formula	symmetry	case	theory	remark	result
Mn-substituted Pbca HfO₂ (antipolar orthorhombic), Mn/(all cations) = 3.12%, compensating O vacancy site fraction = 1.56%	-	stress-free, Hf₃₁MnO₆₃ SQS supercell, one configuration	HSE06 on r²SCAN+rVV10 geometries	not checked against measurements	computed VBM–CBM gap (counting any defect levels) 3.9 eV
amorphous In-Zn-O with In:Zn = 1:5	-	O atom (bonded to 4 Zn at 1.91 to 1.95 Å), no defects, quench #1	r2SCAN meta-GGA	such values missed their lab check; a learned potential made the glass	nuclear quadrupole coupling constant C_Q of ¹⁷O 0.76 MHz; quadrupole asymmetry parameter η 0.70
non-crystalline SiCN hydrogenated to 21 at.% H (cell formula Si₄₆N₃₂C₂₆H₂₈)	-	reaction Si-H + NH3 → Si-NH2 + H2 of one molecule with one Si-H bond, single site chosen for low TS energy, bond length: 1.49 Å, attacked Si coordination: 1 H + 3 C, leaving H coordination: 1 Si	rev-vdW-DF2 on r²SCAN+rVV10 geometries	not checked against measurements; the glass is a bond-switching model; this glass's gap and easiest reactions may be those of defects	relative energy ΔE of the reactant complex (free gas + empty glass = 0) -0.34 eV
InGaZnO₄ (amorphous, low density, 4.75 g/cm³)	-	O atom (neighbours Zn at 1.92 Å (which has 4 O), In at 2.00 Å (4 O), In at 2.08 Å (5 O); 2.39 Å from the defect) at an O vacancy (charge +2; the missing O was bonded to 3 In; nearest metals In at 2.4 Å, In at 2.6 Å, In at 2.9 Å, Zn at 3.1 Å and In at 4.0 Å)	HSE06 on r²SCAN geometries	such values missed their lab check; a learned potential made the glass	nuclear quadrupole coupling constant C_Q of ¹⁷O 6.32 MHz; quadrupole asymmetry parameter η 0.57
B-Ta2O5	C2/c	Ca on Ta's site, in the growth that favours it most, with chemical potentials relative to the elements of -7.07 eV for Ca and -8.07 eV for Ta	r²SCAN with HSE06 band edges + a polaron self-interaction correction	not checked against measurements	defect formation energy of the -2 charge state for EF at the valence band edge 9.08 eV
gas-phase dissociative ionization e⁻ + MoO2Cl2(NHMe2) → MoO2Cl2 + HNMe2⁺ + 2 e⁻	-	-	r²SCAN-D4//ωB97X-D3(BJ)	not checked against measurements	thermochemical onset at 0 K 8.85 eV
the reaction CH3CH2CH2CH2* → CH3CH2CH2CH* + H* on Si-terminated hexagonal MoSi2(10-11)	-	-	rev-vdW-DF2	not checked against measurements	reaction energy at infinite separation of the adsorbed species -0.06 eV
titanium	P6₃/mmc, no. 194	[21̄1̄0] tensile deformation with full transverse and shear relaxation	r2SCAN meta-GGA	this method missed its lab check; in r2SCAN the structure is unstable, or nearly so, even before it's strained; sensitive to the electronic smearing; earlier instabilities weren't tested	ideal tensile strength (first maximum of the true stress) 5.09 GPa; normalised ideal strength σid/E 0.036
Ga₂O₃ with an amorphous structure	-	Ga atom (bonded to 5 O; 3.40 Å from the defect) at interstitial H (charge +1; as a hydroxyl; nearest metals Ga at 2.4 Å, Ga at 2.5 Å, Ga at 2.7 Å, Ga at 3.1 Å and Ga at 3.3 Å)	r2SCAN meta-GGA	not checked against measurements; a learned potential made the glass; includes a lasting rearrangement of the glass; without the cell's charged background, about 0.2 eV higher per unit of positive charge; with the core hole its sign may differ	Ga 1s binding energy shift in the initial-state approximation, relative to the Ga mean in the pristine film 0.04 eV; ΔEB(Ga 1s, initial state) with respect to the same site in the defect-free cell 0.23 eV
GaEt3 adsorbed on a free monolayer of MoS2, with one top S in 16 missing	-	adsorbed as the whole molecule, 0.72 per square nanometre	ωB97M-V//r²SCAN+rVV10	not checked against measurements	adsorbate binding energy Eb (more negative = stronger binding) -0.91 eV
subsurface interstitial O under the Ni/Si-terminated NiSi(111) surface	-	axes b < a < c, 1.3 O atoms/nm², most stable site 2.15 to 4.3 Å deep	r²SCAN+rVV10 on rescaled rev-vdW-DF2 geometries	the same calculation in rev-vdW-DF2 missed its lab check on pure metals	absorption energy (μ_O = E(H₂O) − E(H₂), gas-phase references, exothermic negative) 1.83 eV; E_rel with respect to O_ads 3.29 eV
amorphous multicomponent oxide with In, Ga and Zn cations in a mole ratio of 5:1:6	-	In atom (bonded to 4 O; 2.20 Å from the defect) at an O vacancy (charge +2; the missing O was bonded to 2 In and 2 Zn; nearest metals In at 2.2 Å, Zn at 2.2 Å, Zn at 2.2 Å, In at 2.3 Å and Zn at 3.6 Å)	r2SCAN meta-GGA	not checked against measurements; a learned potential made the glass; includes a lasting rearrangement of the glass; without the cell's charged background, about 0.2 eV higher per unit of positive charge; with the core hole its sign may differ	In 1s binding energy shift in the initial-state approximation, relative to the In mean in the pristine film 0.19 eV; ΔEB(In 1s, initial state) with respect to the same site in the defect-free cell 0.11 eV
orthorhombic Hf0.5Zr0.5O2 between TiN(111) electrodes	-	Zr atom (bonded to 4 O at 2.19 to 2.31 Å and 1 Ti at 2.97 Å; 2.5 Å into the orthorhombic Hf0.5Zr0.5O2 from the electrode's outer plane that the polarization points towards) in a stack	r2SCAN meta-GGA	one small model of the interface; the stack's own moments are left out	Zr Bader charge (ground state) 1.20 e; electron gain Δn at the core-hole site (bands within ~1 eV of EF) 0.85
SiOCH, modeled as methylated amorphous SiO₂ with 2.8 Si-CH₃ and 1.4 OH per nm²	-	reaction OH* + imidazole → N2C3H3* + H2O, 1.45 nm² supercell, gas pressure 10 Pa	transition-state theory on ωB97M-V//r²SCAN+rVV10	r2SCAN+rVV10 missed its lab check on sticking probabilities; one patch of a glass that a learned potential made; the slab may have a lower form	log10(r_net / s⁻¹) per site at 150 °C, competing reactions neglected -16.5; log10(r_net / s⁻¹) per site at 250 °C, competing reactions neglected -13.4; log10(r_net / s⁻¹) per site at 350 °C, competing reactions neglected -11.3; log10(r_net / s⁻¹) per site at 450 °C, competing reactions neglected -9.8
amorphous In-Ga-O with In:Ga = 3:1	-	In atom (bonded to 6 O at 2.14 to 2.28 Å), no defects, quench #3	r2SCAN meta-GGA	such values missed their lab check, which had only other elements; a learned potential made the glass	¹¹⁵In NQCC (C_Q) 204 MHz; quadrupole asymmetry parameter η 0.23
Si dangling bond with two Si and one O back bonds near the interface of Si(001) with a HfO₂/SiO₂ stack	-	0.5 Å into the Si from interface 4, the lower (001) face of Si against SiO2, total charge +1, reaction: Si-H + H on an anion → bare Si + H2	HSE06 + transition-state theory with a kT/h prefactor	one path at one site in one model; the reactants have a lower arrangement; this method missed its lab check	base-10 logarithm of the zero-point-corrected forward rate in s⁻¹ at 125 °C 4.1; base-10 logarithm of the zero-point-corrected forward rate in s⁻¹ at 400 °C 7.9
gaseous MgCl(SH)	-	name: chloro(sulfanyl)magnesium	ωB97X-D3(BJ)	-	Hirshfeld charge of the magnesium atom 0.66 e; Hirshfeld charge of the chlorine atom -0.36 e; total Hirshfeld charge of the mercapto group -0.29 e
beta-silicon nitride	P6₃/m, no. 176	Na_Si center, defects of charge -3, no scattering by free electrons or holes, mean over crystal directions	PBEsol (partly with r²SCAN force constants) + T-matrix and Boltzmann transport	the same calculation in r2SCAN missed its lab check on dopants that give free carriers; the defect's scattering is probably a little low; this method makes the pure crystal's conductivity far too high	κph (T = 300 K, n_def = 1 × 10¹⁷ cm⁻³) 162 W m-1 K-1; lattice thermal conductivity at 300 K for a defect concentration of 1 × 10¹⁸ cm⁻³ 156 W m-1 K-1; lattice thermal conductivity κl (300 K, 1e19 defects/cm³) 118 W m-1 K-1; κ_latt(300 K) at a defect concentration of 1×10²⁰ cm⁻³ 51.2 W m-1 K-1
interstitial F at the coincidence interface of Si-terminated CoSi2(111) with N-terminated wurtzite AlN(000-1)	-	one solute atom per 1.10 nm², with AlN strained 0.7% and 0.7% to fit a 9:13 surface-cell match at 13.9° rotation	r2SCAN meta-GGA	not checked against measurements; an idealized interface, with no sites tried inside the AlN; a lower, rearranged form isn't counted; a lower, rearranged form on a fracture surface isn't counted; the conductor would break within itself first	E_seg,FS (interstitial site in bulk CoSi₂, solute on the CoSi₂ fracture surface, negative if favourable) -4.43 eV
Ta((CH3)3CN)(N(CH3)2)3 adsorbed on Si-terminated TaSi2(10-12)	-	-	r²SCAN+rVV10//rev-vdW-DF2	the same calculation in rev-vdW-DF2 missed its lab check on binding energies	harmonic free energy of adsorption at 10 Pa and 200 °C -0.71 eV; harmonic free energy of adsorption at 10 Pa and 300 °C -0.34 eV; harmonic free energy of adsorption at 10 Pa and 400 °C 0.02 eV
dissociative electron ionisation of an isolated SiFClBr molecule giving neutral SiClBr, F⁺ and 2 outgoing electrons	-	-	r²SCAN-D4//ωB97X-D3(BJ)	not checked against measurements	thermochemical onset at 0 K 22.41 eV
Σ3 (111)[1-10] symmetric tilt grain boundary in rock-salt TaC	-	-	r2SCAN meta-GGA	not checked against measurements	GB energy 0.221 J/m^2; Vxs/A 0.06 angstrom
aluminum	Fm3̄m, no. 225	hop of a single Mg impurity into an adjacent Al vacancy, jump vector (0, 0.5, 0.5) in fractional coordinates, jump length 2.83 Å	r²SCAN + a wind-force scattering model	this method missed its lab check; the calculated sign isn't robust	electromigration wind-force coefficient K, Z*_wind × ρ, with j parallel to the jump vector (negative = force in the direction of electron flow) 4 μΩ cm
cation-deficient wurtzite Al₀.₇₅Sc₀.₂₅N with 2.08% of cation sites vacant to compensate Si on 6.25% of cation sites	-	stress-free, Al₃₂Sc₁₂Si₃N₄₈ SQS supercell, one configuration	r²SCAN+rVV10	-	CN_eff(N) 3.6; average bond length of N 1.912 angstrom